compound & symmetry & theory & result \\
\hline
Cu4Ge & Imma & r2SCAN & absorptive part of the interband relative permittivity at 0.5 eV 84; absorptive part of the interband relative permittivity at 0.75 eV 49; absorptive part of the interband relative permittivity at 1 eV 34; absorptive part of the interband relative permittivity at 1.25 eV 26; absorptive part of the interband relative permittivity at 1.5 eV 21; absorptive part of the interband relative permittivity at 2 eV 15 \\
scandium titanium boride Sc2TiB6 & No. 191 & r2SCAN & absorptive part of the interband relative permittivity at 3 eV 12; absorptive part of the interband relative permittivity at 5 eV 7.7 \\